{"compound": "hexagonal Co₂NiIr₃", "space_group": "P6̄2m, No. 189", "method": "DFT-r2SCAN", "G [GPa]": 145, "elastic modulus (E) [GPa]": 372}
{"compound": "triclinic Te₈O₁₇F₁₅", "space_group": "P1̄, No. 2", "method": "DFT-HSE06", "formation enthalpy [eV atom⁻¹]": -1.32}
{"compound": "monoclinic AlWO₂Cl₄", "space_group": "C2/m, No. 12", "method": "HSE06+D3", "bulk modulus K at the HSE06 level [GPa]": 47, "HSE06 shear modulus G [GPa]": 33, "Young's modulus calculated with HSE06 [GPa]": 81}
{"compound": "monoclinic NaNi₃O₆", "space_group": "C2/m, No. 12", "method": "r²SCAN+U+rVV10", "remark": "the magnetic order is undecided", "ferromagnetic stabilization energy relative to the lowest competing magnetic order [meV per magnetic atom]": 0.0}